DFT results

Si(111) with one H on every top Si atom and 3.5 per nm² of further H added, recoil ejection of H from the surface, momentum imparted along the outward normal to the topmost atom, H, held to the surface by 1 H-Si bond, 1.15 nm² surface cell at 0 K by HSE06 on r²SCAN geometries (remark: the same calculation in r2SCAN missed its lab check on differences between elements' cohesive energies) => frozen-atom removal energy (to take neutral H far away with every atom frozen) 3.63 eV
SiH2Cl2 adsorbed on bare β-Si3N4(10-10), coverage 0.76 per nm², intact by HSE06-D3//r²SCAN+rVV10 (remark: not checked against measurements; at best metastable, as a reacted form is lower in r2SCAN+rVV10) => adsorption energy (negative if bound) -1.23 eV
N on O's site with added H near the interface of amorphous HfO2 on amorphous InGa3Zn2O8, 0.6 Å into the amorphous InGa3Zn2O8 from interface 1 by HISS (remark: one site in one model; includes a wider rearrangement of the stack; an unsure charge correction; the passivant doesn't stay bonded at the defect; not checked against measurements) => binding energy (positive if bound) relative to a free H atom (charge +5 before and after) 3.67 eV, binding energy (positive if bound) relative to a free H atom (Fermi level at the VBM of amorphous InGa3Zn2O8) 6.09 eV, binding energy (positive if bound) relative to a free H atom (Fermi level at mid-gap of amorphous InGa3Zn2O8) 4.19 eV
cubic RuSi (Pm-3m, No. 221), substitutional Sn impurity at the Si site (SnSi) by RPBE on r²SCAN geometries (remark: not checked against measurements) => solution energy (against bulk Sn and bulk Si) 2.24 eV
Al(N(CH3)2)Br adsorbed on Al-terminated D023-ZrAl3(110) by rev-vdW-DF2 => shortest bond from adsorbate Al to surface Zr 2.74 Å, shortest bond from adsorbate Al to surface Al 2.80 Å, shortest bond from adsorbate N to surface Al 2.03 Å, Al-Br bond length within the adsorbate 2.33 Å, Al-N bond length within the adsorbate 1.96 Å, C-N bond length within the adsorbate 1.48 Å
adsorbate-free RuO2(110), ordered monolayer of the thiol C12H26S (R-SH → RS* + H*, R = dodecyl, H* on a surface anion), Γ = 5.1 molecules nm⁻², 2/cell by BEEF-vdW on rev-vdW-DF2 geometries (remark: not checked against measurements; r2SCAN+rVV10's magnetism here may be an artefact; a packing that reacted further is lower, so the layer may not last; without spin, though the layer may be magnetic) => reaction energy per molecule (from the uncoated surface and the gas, negative if favourable) -2.17 eV
α-cristobalite SiO2(101) with 4.9 single silanols per nm², band of the O-H stretch of weakly hydrogen-bonded OH bonded to Si (the lower in wavenumber of 2 such; one mode per cell) at the reacting site before the step O-SiMe3* + MoO2Cl2 → O-MoO2Cl* + SiMe3Cl (earlier: SiMe3(NMe2) binds at O-H and loses NMe2 as HNMe2), 1.6 nm² cell by rev-vdW-DF2 (remark: not checked against measurements) => infrared intensity (per cell, field normal to the surface) 13 km/mol
C (Fd-3m), Mg on C's site next to a vacancy of C, charge -3, spin 1/2, about Ci symmetry, nucleus: C with 4 C at 1.53 to 1.55 Å, 2.42 Å from the atom with the most spin, mean of 2 alike by DD-PBE0 on HSE06 geometries => isotropic ¹³C hyperfine coupling a 10.2 MHz, axial ¹³C hyperfine coupling b (A∥ = a + 2b) 1.89 MHz, net spin on the atom (in its Voronoi cell) 0.013 electrons
zincblende CdS, substitutional Sc impurity at the Cd site (ScCd) by r2SCAN => Bader charge of the Sc atom (defect charge +1) 1.87 e
amorphous indium gallium zinc oxide with an atomic ratio of In:Ga:Zn = 4:1:1, In atom (bonded to 6 O at 2.08 to 2.23 Å), no defects, quench #5 by HSE06 on r²SCAN geometries (remark: such values missed their lab check, which had only other elements; a learned potential made the glass) => quadrupole coupling C_Q of ¹¹⁵In 189 MHz
amorphous indium gallium zinc oxide with an atomic ratio of In:Ga:Zn = 3:2:1, In atom (neighbours O at 2.04, 2.10, 2.10, 2.12, 2.37 and 2.50 Å; nearest metal Zn at 3.05 Å; 2.33 Å from the defect) at interstitial H (charge +1; as a hydroxyl; nearest metals In at 2.3 Å, In at 2.5 Å, In at 2.6 Å, Zn at 2.7 Å and In at 2.8 Å) by LAK ΔSCF on r²SCAN geometries (remark: not checked against measurements; a learned potential made the glass; without the cell's charged background, about 0.2 eV higher per unit of positive charge) => core-level In 3d binding-energy shift (relative to its element's mean in the defect-free film) 0.32 eV
a-InGaO (In:Ga = 1:2), O atom (bonded to 1 In and 2 Ga; 3.26 Å from the defect) at an O vacancy (charge 0; the missing O was bonded to 2 In and 1 Ga; nearest metals Ga at 1.6 Å, In at 1.7 Å, In at 2.7 Å, In at 2.9 Å and Ga at 3.4 Å) by LAK on r²SCAN geometries (remark: such values missed their lab check; a learned potential made the glass) => quadrupole coupling C_Q of ¹⁷O 5.87 MHz
the second transition state in the aqueous cleavage of the Si-O bond of Si(OSiH3)(OH)2-OSiH3 (a cluster model of SiO2) by H3PO4, 6 further explicit waters, etchant at 1 mol/L, associative path; at this point: H transfer by B3LYP-D4/C-PCM => Si-O distance (bond to the leaving group) 1.850 Å, magnitude of the imaginary frequency 347 cm-1
reaction Ti(CH3)2(Cp)* → Ti(CH3)2* + (Cp)* on Si-terminated TiSi(210) (axes b < c < a) by rev-vdW-DF2 (remark: DFT didn't follow the whole path) => Ti-C distance in the transition state (breaking bond) 2.27 Å, magnitude of the transition state's imaginary frequency (rigid slab) 22 cm-1, net Bader charge on the adsorbate in the transition state -0.17 e, zero-point correction to the forward barrier -0.10 eV
reaction Si3H8* → SiH3SiHSiH3* + H* on Si-terminated C54-TiSi2(111) precovered with 3.9 (Cp) per nm², A = 1.82 nm² by rev-vdW-DF2 (remark: the layer has a lower arrangement that the search missed; the surface itself rearranges; the layer rearranges into a higher form than its reference, and a lower one may exist; the barrier may be too low, as DFT didn't follow the whole path) => Si-H distance in the transition state (breaking bond) 1.93 Å, magnitude of the transition state's imaginary frequency (rigid slab) 107 cm-1, net Bader charge on the adsorbate in the transition state -0.42 e, zero-point correction to the forward barrier -0.07 eV
amorphous indium gallium zinc oxide with an atomic ratio of In:Ga:Zn = 1:4:1, O atom (neighbours Ga at 1.85 Å (which has 4 O), Ga at 1.86 Å (4 O), In at 2.23 Å (5 O); 2.84 Å from the defect) at an O vacancy holding one H (charge +1; as H on metal; the missing O was bonded to 1 In and 2 Ga; nearest metals Ga at 2.1 Å, In at 2.5 Å, Ga at 2.6 Å, Ga at 3.2 Å and Ga at 3.4 Å) by LAK ΔSCF on r²SCAN geometries (remark: not checked against measurements; a learned potential made the glass; without the cell's charged background, about 0.2 eV higher per unit of positive charge) => core-level O 1s binding-energy shift (relative to its element's mean in the defect-free film) 0.70 eV
alpha-Al2O3 (R-3c), Hf on Al's site next to a vacancy of Al, charge 0, spin 1, about C1 symmetry, nucleus: Hf with 6 O at 1.90 to 2.25 Å, part of the defect, 3.48 Å from the atom with the most spin by HSE06 (remark: the isotropic part lacks core polarization) => isotropic ¹⁷⁷Hf hyperfine coupling a -0.49 MHz, axial ¹⁷⁷Hf hyperfine coupling b (A∥ = a + 2b) 0.04 MHz
wurtzite ZnO with Cd on 25% of the cation sites, (0001) film at +3% biaxial strain, one quasi-random Zn36Cd12O48 cell, uniform polarization reversal through the layered hexagonal structure by PBEsol (remark: the same calculation in r2SCAN+rVV10 missed its lab check; real films switch at far lower fields) => intrinsic coercive field from the path's steepest slope (forward) 14.6 MV/cm, intrinsic coercive field from the path's steepest slope (backward) 14.3 MV/cm
Ge-H bond breaking of Ge(GeH3)3-H, modeling germanium, by water with the help of NH3 in aqueous medium, 3 more waters included explicitly, 1 mol dm⁻³ etchant, proceeds directly with no adduct by r²SCAN-D4/SMD//B3LYP-D4 (remark: this method missed its lab check; the change with temperature is unreliable; ωB97M-V's barriers for Ge and SiGe are far above those from measured etch rates) => log10 of the Eyring rate per bond in s⁻¹ (80 °C, 1 mol/L of etchant) -7.4
bimolecular gas-phase insertion step SiHCl + WCl5 → W(SiHCl2)Cl4 by collision theory for hard spheres 5 Å across (remark: not checked against measurements; no saddle was found, and the real rate may be far lower; may be far slower at low pressure) => log10 of an upper bound on the rate constant in cm³ molecule⁻¹ s⁻¹ (100 °C, high-pressure limit) -9.5, log10 of an upper bound on the rate constant in cm³ molecule⁻¹ s⁻¹ (200 °C, high-pressure limit) -9.5, log10 of an upper bound on the rate constant in cm³ molecule⁻¹ s⁻¹ (300 °C, high-pressure limit) -9.4, log10 of an upper bound on the rate constant in cm³ molecule⁻¹ s⁻¹ (400 °C, high-pressure limit) -9.4
zincblende Si0.5Ge0.5 (F-43m, No. 216), O at an interstitial site next to a substitutional Ga impurity at the Si site (O(i)–Ga(Si)), an ordered alloy, charge -1, atom: Ga with 4 Ge at 2.39 to 2.42 Å, part of the defect by PBEsol ΔSCF on r²SCAN geometries (remark: such values missed their lab check, which had only other elements; one k-point can split like atoms by about 0.3 eV) => core-level Ga 2p binding-energy shift (relative to Ga on Si's site at charge -1) 0.03 eV
exit-channel complex of the protolysis RuHF4(g) + H2(g) → RuH2F3(g) + HF(g), on the quartet potential energy surface by PBE0-D3(BJ)//ωB97X-D3(BJ) (ωB97X-V for some structures) (remark: not checked against measurements) => enthalpy at 298 K relative to the separated reactants 85.3 kJ/mol
3C-CSi, C monovacancy next to a substitutional P impurity at the Si site (VC–PSi), 3C polytype, charge 0, spin 1/2, about Cs symmetry, nucleus: Si with 3 C at 1.87 to 1.89 Å, with the most spin by DD-PBE0 on HSE06 geometries => net spin on the atom (in its Voronoi cell) 0.272 electrons
Ni(CO)4 adsorbed on Ni-terminated δ-Ni2Si(100) (axes b < a < c) precovered with 13.4 Si per nm², 1.05 nm² cell by optB88-vdW//rev-vdW-DF2 (remark: the same calculation in rev-vdW-DF2 missed its lab check on clean surfaces; the surface itself rearranges; an adsorbed state may be short-lived; it may split as it lands) => change in adsorption energy from the clean surface (positive if weaker) 0.95 eV